compound; system; functional; remark; result
W(110) (clean surface); trimethoxy(propyl)silane adsorbed, 1.13 nm² cell; transition-state theory on r2SCAN+rVV10; the adsorbed molecule has a nearly broken bond; "Arrhenius activation energy Ea,des for desorption of the intact molecule, T = 250 °C 2.37 eV; log10 of the prefactor of molecular desorption in s⁻¹ at 250 °C 21.8; log10 of the rate constant for non-dissociative desorption in s⁻¹ at 150 °C -6.4; log10 of the rate constant for non-dissociative desorption in s⁻¹ at 250 °C -1.0; log10 of the rate constant for non-dissociative desorption in s⁻¹ at 350 °C 2.6; log10 of the rate constant for non-dissociative desorption in s⁻¹ at 450 °C 5.2"
methyl-terminated amorphous SiO2 with residual OH (2.8 Si-CH3 and 1.4 OH per nm²), a model of SiOCH; acetone adsorbed, 1.45 nm² cell; transition-state theory on optB88-vdW//r2SCAN+rVV10; "not checked against measurements; one patch of a glass that a learned potential made; the slab may have a lower form"; "Arrhenius activation energy Ea,des for desorption of the intact molecule, T = 250 °C 0.87 eV; log10 of the rate constant for non-dissociative desorption in s⁻¹ at 150 °C 6.5; log10 of the rate constant for non-dissociative desorption in s⁻¹ at 250 °C 8.5; log10 of the rate constant for non-dissociative desorption in s⁻¹ at 350 °C 9.8; log10 of the rate constant for non-dissociative desorption in s⁻¹ at 450 °C 10.7"
amorphous Si3N4 with 4.3 NH2 and 4.3 NH per nm²; "H2 adsorbed on a full inhibitor layer of butanoic acid (bound by nPrCOOH + NH2* → C4H7O2* + NH3; 4.3 per nm²), 1.16 nm² cell"; transition-state theory on rev-vdW-DF2//r2SCAN+rVV10; "r2SCAN+rVV10 missed its lab check on layers' densities and losses; one patch of a glass that a learned potential made; the slab has a lower form"; "Arrhenius activation energy Ea,des for desorption of the intact molecule, T = 250 °C 0.02 eV; log10 of the rate constant for non-dissociative desorption in s⁻¹ at 150 °C 12.5; log10 of the rate constant for non-dissociative desorption in s⁻¹ at 250 °C 12.6; log10 of the rate constant for non-dissociative desorption in s⁻¹ at 350 °C 12.6; log10 of the rate constant for non-dissociative desorption in s⁻¹ at 450 °C 12.6"
Cu2O(100) surface bearing 5.6 bridging OH groups per nm², representing the native oxide of copper; "MoCl5 adsorbed on a full inhibitor layer of acetic acid (bound by AcOH + OH* → C2H3O2* + H2O; 5.6 per nm²), less one molecule per cell,, 1.43 nm² cell"; transition-state theory on HSE06-D3(BJ)//r2SCAN+rVV10; "not checked against measurements; with estimated vibrations"; "Arrhenius activation energy Ea,des for desorption of the intact molecule, T = 400 °C 1.50 eV; log10 of the rate constant for non-dissociative desorption in s⁻¹ at 250 °C 3.2; log10 of the rate constant for non-dissociative desorption in s⁻¹ at 400 °C 6.4; log10 of the rate constant for non-dissociative desorption in s⁻¹ at 550 °C 8.5"
bare Ru(0001); "tricarbonyl(2,3-dimethylbutadiene)ruthenium adsorbed on a full inhibitor layer of aniline (bound by aniline → C6H6N* + ½ H2; 1.9 per nm²), less one molecule per cell,, 1.57 nm² cell"; transition-state theory on optB88-vdW//r2SCAN+rVV10; "not checked against measurements; with estimated vibrations"; "Arrhenius activation energy Ea,des for desorption of the intact molecule, T = 250 °C 3.48 eV; log10 of the rate constant for non-dissociative desorption in s⁻¹ at 150 °C -21.6; log10 of the rate constant for non-dissociative desorption in s⁻¹ at 250 °C -13.7; log10 of the rate constant for non-dissociative desorption in s⁻¹ at 350 °C -8.3"
amorphous HfO2 film surface with an areal OH density of 6.7/nm²; "tricarbonyl(trimethylenemethane)ruthenium adsorbed on a full inhibitor layer of (dimethylamino)trimethylsilane (bound by SiMe3(NMe2) + H* → SiC3H9* + C2H7N; 2.5 per nm²), 1.19 nm² cell"; transition-state theory on HSE06-D3(BJ)//r2SCAN+rVV10; "not checked against measurements; one patch of a glass that a learned potential made; with estimated vibrations"; "Arrhenius activation energy Ea,des for desorption of the intact molecule, T = 250 °C 0.66 eV; log10 of the rate constant for non-dissociative desorption in s⁻¹ at 150 °C 9.7; log10 of the rate constant for non-dissociative desorption in s⁻¹ at 250 °C 11.2; log10 of the rate constant for non-dissociative desorption in s⁻¹ at 350 °C 12.2"
Mo(110) (clean surface); (dimethylamino)dimethyl(3,3,3-trifluoropropyl)silane adsorbed, 1.12 nm² cell; transition-state theory on optB88-vdW//r2SCAN+rVV10; not checked against measurements; "Arrhenius activation energy Ea,des for desorption of the intact molecule, T = 250 °C 1.30 eV; log10 of the rate constant for non-dissociative desorption in s⁻¹ at 150 °C 4.3; log10 of the rate constant for non-dissociative desorption in s⁻¹ at 250 °C 7.3; log10 of the rate constant for non-dissociative desorption in s⁻¹ at 350 °C 9.3; log10 of the rate constant for non-dissociative desorption in s⁻¹ at 450 °C 10.7"
pristine TiN(100); "MoO2Cl2 adsorbed on a full inhibitor layer of acetylacetone (enol) (bound by Hacac → C5H7O2* + ½ H2; 3.4 per nm²), 1.78 nm² cell"; transition-state theory on rev-vdW-DF2//r2SCAN+rVV10; "not checked against measurements; the adsorbed precursor is ionized, so this holds only at about one per cell; with estimated vibrations"; "Arrhenius activation energy Ea,des for desorption of the intact molecule, T = 400 °C 0.73 eV; log10 of the rate constant for non-dissociative desorption in s⁻¹ at 250 °C 9.3; log10 of the rate constant for non-dissociative desorption in s⁻¹ at 400 °C 11.0; log10 of the rate constant for non-dissociative desorption in s⁻¹ at 550 °C 11.9"